First-principles data

crystal  symmetry  case  theory  remark  result
gaseous Fe(C7H7O2)(C5H5) (C7H7O2 has SMILES COC([O-])=C1C=CC=C1)  -  from the crystal with space group P21/c, Z = 8 per primitive cell  rev-vdW-DF2  -  dipole moment 2.32 D; mean Fe-C bond length 2.034 Å
one Cu adatom at the A step of Ag(111), the step with a square microfacet  -  -  PBEsol  the same calculation in r2SCAN+rVV10 missed its lab check on metal adatoms  adsorption energy at the step's foot, from the free atom (negative if bound) -3.371 eV
a regular Si-Si bond near the interface of Si4O5N2 on Si(001)  -  0.1 Å into the amorphous Si4O5N2 from interface 2  TASK  one site in one model; shallow levels aren't counted; a lower state of another sort isn't counted  stable charge across the gap of Si 0.00 e
InGaZnO4 (amorphous, quench rate = 3 K/ps)  -  O atom (bonded to 2 In and 2 Ga; 3.26 Å from the defect) at interstitial H (charge +1; as a hydroxyl; nearest metals Ga at 2.4 Å, Zn at 2.5 Å, In at 2.9 Å, Zn at 3.0 Å and Ga at 3.3 Å)  HSE06 on r²SCAN geometries  such values missed their lab check; a learned potential made the glass; the sign means little, as η is near 1  quadrupole coupling C_Q of ¹⁷O 2.49 MHz
monoclinic HfO2  -  complex formed by hafnium-site zirconium and hafnium-site lutetium, charge +1, spin 1, about C1 symmetry, nucleus: O with 3 Hf at 2.04 to 2.17 Å, 2.61 Å from the atom with the most spin  r²SCAN on HSE06 geometries  in a test radical the isotropic part was over 25% off the all-electron value  isotropic ¹⁷O hyperfine coupling a -11.4 MHz; axial ¹⁷O hyperfine coupling b (A∥ = a + 2b) -11.2 MHz
unsupported (111) nanosheet comprising 6 cationic layers of orthorhombic Pca21-HfO2  -  polar axis along c, 1×2 supercell (90 Å²) with 2 OH⁻ adsorbed on the positive surface and 2 H⁺ on the negative surface, 2 La substituting for Hf and 1 oxygen vacancy, dopants in the outermost cation layer of the negative polar surface  PBEsol on r²SCAN+rVV10 geometries  not checked against measurements; includes a lasting rearrangement of the host; sensitive to the arrangement of H  change on doping in the vacuum-level step (polarization's positive face minus polarization's negative face) 0.57 eV
one scandium atom on free-standing monolayer 1H-MoSe2 with oxygen in place of one selenium of the upper face  -  -  r²SCAN+rVV10  not checked against measurements  barrier to pass through the sheet from its deepest site 2.79 eV
hexagonal La2O3  P-3m1, #164  lanthanum-site nickel, spin magnetic moments of 6 and 5 μB in charge states +3 and +2, respectively  DD-r²SCAN  the same atoms are lower as another defect; the spin is unsure; such values missed their lab check  vertical emission energy if radiative (electron capture at charge +3) 3.89 eV
Co/Ti(2 ML)/Ta(110) (single adatom, pseudomorphic film)  -  -  PBEsol  the same calculation in r2SCAN+rVV10 missed its lab check on metal adatoms; functionals disagree on its spin; the added element's arrangement is assumed  adsorption energy from the free atom (negative if bound) -5.520 eV
gas-phase ligand exchange PtH2(CH3)Cp + BH3 → PtH3Cp + BH2CH3  -  -  ωB97X-D3(BJ)  -  transition-state entropy at 298 K and 1 bar (relative to the separated reactants, singlet path) -139.3 J/(mol K); zero-point contribution to the transition-state enthalpy (relative to the separated reactants, singlet path) 8.2 kJ/mol
amorphous In-Ga oxide (In:Ga = 2:1)  -  O atom (bonded to 1 In and 2 Ga; 2.76 Å from the defect) at an O vacancy holding one H (charge -1; as H on metal; the missing O was bonded to 1 In and 2 Ga; nearest metals In at 1.7 Å, Ga at 1.9 Å, Ga at 2.4 Å, In at 3.2 Å and Ga at 3.4 Å)  LAK on r²SCAN geometries  such values missed their lab check; a learned potential made the glass; it may ionize in a larger cell; metals trap two of the electrons, and in HSE06 such forms are almost never as stable as charge +1  quadrupole coupling C_Q of ¹⁷O 5.04 MHz
surface reaction HCOOH(ads) → COOH(ads) + H(ads) on Cp-covered Ru(0001) (1.3 Cp nm⁻²)  -  1.59 nm² surface supercell  harmonic transition-state theory on RPBE//rev-vdW-DF2  any barrier to entering the layer is left out  log10 of the reaction probability per collision from the gas (300 °C, if the layer doesn't block it) -8.0
monoclinic (P21/c) ZrO2 with Y on 6.25% of the cation sites and V on 6.25% of the cation sites  -  stress-free, one quasi-random Zr28Y2V2O64 cell  r²SCAN+rVV10  -  monoclinic angle 98.6 degrees; volume per cation site 35.27 Å³
dissociation of adsorbed CH3CH2I into adsorbed CH3CHI and H on O-precovered Mo(110) (10.7 O atoms per nm²)  -  1.12 nm² surface supercell  r²SCAN+rVV10//rev-vdW-DF2  not checked against measurements; the layer rearranges into a higher form than its reference, and a lower one may exist; an adsorbed state may be short-lived; the layer rearranges into a lower form than its reference; the layer has a lower arrangement that the search missed  reaction energy (each species adsorbed separately) 0.22 eV
α-cristobalite SiO2(101) surface with 4.9 single silanol groups per nm²  -  band of the rock of CH2 bonded to two C (mixed with the C-C stretch of CH2 bonded to two C; the 3rd highest in wavenumber of 5 such; one mode per cell) at the reacting site after the step O-H* + Ir(EtCp)(cod) → O-Ir(cod)* + EtCpH (cod = 1,5-cyclooctadiene), 1.6 nm² supercell  PBEsol  not checked against measurements; another conformer than in r2SCAN+rVV10; the product may have lower forms; rough, from few k-points  infrared intensity (per cell, summed over both in-plane directions) 7.6 km/mol
nitrogen-modified NiSi(010) (initially bare, 3.5 adsorbed N/nm², Pnma indexing with b as the smallest lattice constant)  -  reaction NH3(g) → N(surface) + 3/2 H2(g), surface unit cell of 1.13 nm²  RPBE//r²SCAN+rVV10  not checked against measurements; a rebuilt layer, which a real surface needn't reach; the starting surface has a lower form  mean reaction energy (from zero up to this coverage) 0.35 eV
protonolysis reaction InH2Cl(g) + H2(g) → InH3(g) + HCl(g)  -  -  transition-state theory with Eckart tunneling on ωB97M-V//ωB97X-D3(BJ)  this method missed its lab check on rates  log10 of the reaction probability per collision (100 °C, high-pressure limit) -20.2; log10 of the reaction probability per collision (200 °C, high-pressure limit) -16.6; log10 of the reaction probability per collision (300 °C, high-pressure limit) -14.2; log10 of the reaction probability per collision (400 °C, high-pressure limit) -12.5
sphalerite ZnSe  -  zinc-site lithium, -1 charge state, T_d symmetry  PBEsol at r²SCAN's lattice  -  mean distance from Li to 4 Se neighbours (for the defect's Li, 64-site cell, one k-point) 2.474 Å
sapphire (Al2O3)  -  complex formed by aluminum-site silicon and aluminum-site gallium, charge 0, spin 1/2, about C3 symmetry, nucleus: O with 1 Si at 1.81 Å and 2 Al at 1.83 to 1.88 Å, 2.36 Å from the atom with the most spin, mean of 3 alike  PBEsol on HSE06 geometries  this charge is never the stable one  isotropic ¹⁷O hyperfine coupling a -45.9 MHz; axial ¹⁷O hyperfine coupling b (A∥ = a + 2b) -4.76 MHz; quadrupole coupling eQVzz/h of ¹⁷O 3.39 MHz; net spin on the atom (in its Voronoi cell) 0.038 electrons
gaseous SiMe2(NHMe)  -  name: dimethyl(methylamido)silicon  G0W0@ωB97X-D3(BJ)//ωB97X-D3(BJ)  not checked against measurements  binding energy of occupied level 1 (counted from the highest, with levels of like energy grouped) 6.9 eV; binding energy of occupied level 2 (counted from the highest, with levels of like energy grouped) 9.3 eV; binding energy of occupied level 3 (counted from the highest, with levels of like energy grouped) 10.0 eV; binding energy of occupied level 4 (counted from the highest, with levels of like energy grouped) 10.9 eV; binding energy of occupied level 5 (counted from the highest, with levels of like energy grouped) 11.2 eV; binding energy of occupied level 6 (counted from the highest, with levels of like energy grouped) 12.1 eV
rhombohedral Pb2ZrTiO6  R3m, #160  zirconium-site platinum  r²SCAN with HSE06 band edges  spin-orbit coupling matters here, and is left out; less sure for a partly filled d or f shell; may be too deep; a charge may not be stable; the host's gap is unsure  transition level above valence band (+3/+2) 0.43 eV; transition level below conduction band (+3/+2) 3.45 eV
1L-HfS2 on polar 1L-Ga2S3 (α-In2Se3 type)  -  1×1 on 1×1 supercell, polar layer strained to match, polarization pointing away from HfS2, which sits on the sixfold-coordinated side  optB86b-vdW  not checked against measurements; this method probably binds layers somewhat too strongly  interlayer binding energy 21.43 meV/Å²
amorphous In-Zn oxide (In:Zn = 1:1)  -  In atom (neighbours O at 2.09, 2.09, 2.11, 2.20 and 2.26 Å; nearest metal Zn at 3.21 Å; 4.7 Å from the defect) at an O vacancy holding one H (charge 0; as H on metal; the missing O was bonded to 3 In; nearest metals In at 2.0 Å, In at 2.3 Å, Zn at 2.8 Å, In at 2.8 Å and Zn at 3.2 Å)  r2SCAN  a learned potential made the glass; it may ionize in a larger cell; this form is never the stable one in HSE06  net s spin on the atom (in its PAW sphere) 0.003 electrons; net p spin on the atom (in its PAW sphere) 0.001 electrons; net d spin on the atom (in its PAW sphere) 0.001 electrons
the reaction H2* → 2 H* on Al/Ir-terminated IrAl(110) precovered with 8.8 Cl per nm²  -  1.02 nm² cell  r²SCAN+rVV10//rev-vdW-DF2  the same calculation in rev-vdW-DF2 missed its lab check on clean surfaces' barriers; the surface itself rearranges; the barrier may be too low, as DFT didn't follow the whole path  reverse activation barrier from the separately adsorbed products 1.95 eV